First-principles data

HSE06@PBE run on CuAu-ordered Ga0.5Al0.5N (P-4m2) finished: theoretical band gap = 4.2 eV
HSE06@PBE run on rhombohedral Li8HfO6 (R-3), +0.8% (0001) biaxial strain finished: theoretical band gap = 7.3 eV
revPBE run on rhombohedral Cu2SnMoSe6 (R3), same cell size and shape as Cu2SnMoS6 finished: density of states within about 0.2 eV of the Fermi level = 0.400 states/eV per atom
DFT-LDA run on Rb2TaNbO6 (Pmm2) (remark: doubtful) finished: hole mass (harmonic mean over directions) = 1.596 m_e